According to HSE06, a complex of Be on a lattice site and Be on a lattice site in cubic C in Fd-3m, #227 (charge +1, spin 1/2, about Cs symmetry, nucleus: C with 4 C at 1.54 Å, 2.45 Å from the atom with the most spin, mean of 2 alike) has a smallest-magnitude principal value of the ¹³C hyperfine tensor of 9.72 MHz, a ¹³C hyperfine tensor eigenvalue with the second-largest absolute value of 9.80 MHz, a principal ¹³C hyperfine coupling constant of largest magnitude of 23.2 MHz and a core-polarization contribution to the ¹³C isotropic hyperfine coupling constant of -4.43 MHz.
According to HSE06, interstitial Pt in 4H-SiC in P63mc (4H polytype, charge +1, spin 1/2, about C1 symmetry, nucleus: C with 4 Si at 1.84 to 2.04 Å and 1 Pt at 2.18 Å, 3.38 Å from the atom with the most spin) has a smallest-magnitude principal value of the ¹³C hyperfine tensor of -2.65 MHz, a ¹³C hyperfine tensor eigenvalue with the second-largest absolute value of -3.23 MHz, a principal ¹³C hyperfine coupling constant of largest magnitude of 13.0 MHz and a core-polarization contribution to the ¹³C isotropic hyperfine coupling constant of -5.69 MHz.